Calculated properties

We ran r2SCAN meta-GGA on Pt2CoNiCu2Al4 (space group Cm) and found that its ρ is 8.623 g/cc, its ⟨d_NN⟩ is 2.438 Å, its unit-cell edge length a is 12.25 Å, its cell parameter along the b axis is 4.056 Å, its lattice constant c is 7.030 Å and its β (conventional cell) is 125.0 °. We ran r2SCAN meta-GGA on CdNa4N2 (space group R-3m) and found that its ρ is 3.223 g/cc, its ⟨d_NN⟩ is 2.290 Å, its unit-cell edge length a is 4.363 Å, its lattice constant c is 21.79 Å and its first-shell ⟨d⟩ at the Na site is 2.714 Å. We ran r2SCAN meta-GGA on PtNbSi2 (space group P4/nmm) and found that its ρ is 9.337 g/cc, its ⟨d_NN⟩ is 2.575 Å, its unit-cell edge length a is 3.706 Å, its lattice constant c is 8.911 Å and its mean bond length between the Pt site and its 8 nearest neighbours is 2.559 Å. When Ti2CaSrF10 (space group C2) is calculated with HSE06 hybrid DFT, the ρ is 3.095 g/cc, the ⟨d_NN⟩ is 2.007 Å, the unit-cell edge length a is 9.275 Å, the cell parameter along the b axis is 6.725 Å, the lattice constant c is 7.840 Å and the β (conventional cell) is 114.9 °. We ran HSE06+D3 on C3FN (space group P21/m) and found that its ρ is 1.403 g/cc, its ⟨d_NN⟩ is 1.194 Å, its unit-cell edge length a is 4.384 Å and its first-shell ⟨d⟩ at the F site is 1.261 Å. When AlNi5As (space group P4/mmm) is calculated with r2SCAN meta-GGA, the ρ is 7.919 g/cc, the ⟨d_NN⟩ is 2.369 Å, the unit-cell edge length a is 3.616 Å, the lattice constant c is 6.342 Å and the mean bond length between the Al site and its 12 nearest neighbours is 2.514 Å. When Sn3Zr8Ge (space group P422) is calculated with r2SCAN meta-GGA, the ρ is 7.213 g/cc, the ⟨d_NN⟩ is 2.880 Å, the unit-cell edge length a is 6.874 Å, the lattice constant c is 5.645 Å and the mean bond length between the Sn site and its 10 nearest neighbours is 2.956 Å. When PbMgF6 (space group Fm-3m) is calculated with r2SCAN meta-GGA, the ρ is 4.354 g/cc, the ⟨d_NN⟩ is 1.988 Å, the unit-cell edge length a is 8.078 Å and the mean bond length between the Pb site and its 6 nearest neighbours is 2.062 Å. We ran r2SCAN meta-GGA on AlIn2P2N (space group Cm) and found that its ρ is 4.603 g/cc, its ⟨d_NN⟩ is 2.154 Å, its unit-cell edge length a is 12.61 Å, its cell parameter along the b axis is 3.860 Å, its lattice constant c is 5.407 Å and its β (conventional cell) is 114.3 °. We ran r2SCAN meta-GGA on Ni3Mo (space group R-3m) and found that its ρ is 9.400 g/cc, its ⟨d_NN⟩ is 2.503 Å, its unit-cell edge length a is 2.587 Å, its lattice constant c is 24.87 Å and its mean bond length between the Ni site and its 12 nearest neighbours is 2.558 Å. When V5Mo3 (space group Pmm2) is calculated with r2SCAN meta-GGA, the ρ is 8.011 g/cc, the ⟨d_NN⟩ is 2.616 Å, the unit-cell edge length a is 3.043 Å, the cell parameter along the b axis is 6.083 Å, the lattice constant c is 6.076 Å and the first-shell ⟨d⟩ at the V site is 2.800 Å. We ran r2SCAN meta-GGA on Al8Ru3Fe (space group Immm) and found that its ρ is 5.925 g/cc, its ⟨d_NN⟩ is 2.545 Å, its unit-cell edge length a is 4.371 Å, its cell parameter along the b axis is 8.437 Å, its lattice constant c is 8.739 Å and its average bond length from Ru to its 14 closest atoms is 2.762 Å. When Zr2C (space group P-3m1) is calculated with r2SCAN meta-GGA, the ρ is 6.165 g/cc, the ⟨d_NN⟩ is 2.303 Å, the unit-cell edge length a is 3.331 Å, the lattice constant c is 5.451 Å and the mean bond length between the Zr site and its 3 nearest neighbours is 2.303 Å. When NiCoS2 (space group R-3m) is calculated with r2SCAN meta-GGA, the ρ is 4.903 g/cc, the ⟨d_NN⟩ is 2.150 Å, the unit-cell edge length a is 3.274 Å, the lattice constant c is 19.89 Å and the mean bond length between the S site and its 4 nearest neighbours is 2.207 Å. When Al2CuW (space group P4/mmm) is calculated with r2SCAN meta-GGA, the ρ is 8.979 g/cc, the ⟨d_NN⟩ is 2.669 Å, the unit-cell edge length a is 3.925 Å, the lattice constant c is 3.616 Å and the mean bond length between the W site and its 12 nearest neighbours is 2.704 Å. We ran HSE06 hybrid DFT on Zr2N2O (space group C2/m) and found that its ρ is 5.157 g/cc, its ⟨d_NN⟩ is 2.085 Å, its unit-cell edge length a is 11.34 Å, its cell parameter along the b axis is 3.924 Å, its lattice constant c is 7.716 Å and its β (conventional cell) is 121.9 °.